First-principles data

monoclinic Ba₂BiIr₃O₁₂ (space group C2/m, No. 12), 193Ir Mössbauer spectrum; DFT (r2SCAN); ⟨δ⟩ relative to Ir metal 0.41 mm/s
tetragonal GaGe₃Ir₄Y₂ (space group P4̄m2, No. 115), 193Ir Mössbauer spectrum; DFT (r2SCAN); ⟨δ⟩ relative to Ir metal 0.21 mm/s
tetragonal GeIr₂LaP (space group P4/nmm, No. 129), 193Ir Mössbauer spectrum; DFT (r2SCAN); ⟨δ⟩ relative to Ir metal -0.18 mm/s
tetragonal GaIr₃V₂ (space group P4/mmm, No. 123), 193Ir Mössbauer spectrum; DFT (r2SCAN); ⟨δ⟩ relative to Ir metal 0.71 mm/s
Ca2MnIr4Si3 (space group P-4m2), 193Ir Mössbauer spectrum; DFT (r2SCAN); ⟨δ⟩ relative to Ir metal 0.82 mm/s
orthorhombic Ir₃Sc₂Ti (space group Cmmm, No. 65), 193Ir Mössbauer spectrum; DFT (r2SCAN); ⟨δ⟩ relative to Ir metal 1.29 mm/s
orthorhombic CoIr₅Nb₂ (space group Amm2, No. 38), 193Ir Mössbauer spectrum; DFT (r2SCAN); ⟨δ⟩ relative to Ir metal 0.79 mm/s
orthorhombic B₄Ir₅La₂ (space group Fmmm, No. 69), 193Ir Mössbauer spectrum; DFT (r2SCAN); ⟨δ⟩ relative to Ir metal 0.26 mm/s